| compound | symmetry | case | functional | result |
|---|---|---|---|---|
| monoclinic CaAu₂Al₃ | C2/m, #12 | - | r2SCAN | ρ 7.37 g/cc; formation energy with respect to competing phases 22 meV atom⁻¹; atomisation energy per atom 3.89 eV/atom; N(EF) 0.35 per eV per atom |
| Tl4OTe | P21/m | - | HSE06 | calculated direct band gap 0.44 eV |
| rhombohedral Lu₂GeTe | R3̄m, #166 | - | r2SCAN+rVV10 | calculated Eg 0.00 eV |
| Bi2SeS2 | R-3m | - | the study of doping limits (r2SCAN+rVV10, against HSE06's band edges) | n-type pinning energy below the CBM -0.18 eV; p-type Fermi-level pinning energy above the valence-band maximum 0.37 eV; max(n-type doping limit below CBM, p-type doping limit above VBM) 0.37 eV |
| orthorhombic Y₂NiGaGe₅ | Amm2, #38 | - | r2SCAN | average vacancy-set energy 1.26 eV |
| rhombohedral Cd₁₂Zn₄Se₁₅S | R3m, #160 | - | r2SCAN+rVV10 | ρ 5.52 g/cc; formation energy with respect to competing phases 14 meV atom⁻¹; atomisation energy per atom 2.82 eV/atom |
| cubic HoIn | Pm3̄m, #221 | (111) surface | PBEsol | electron work function 3.74 eV |
| orthorhombic La₂AuSi₃ | Fmmm, #69 | - | r2SCAN | volume 22.5 Å³ per atom |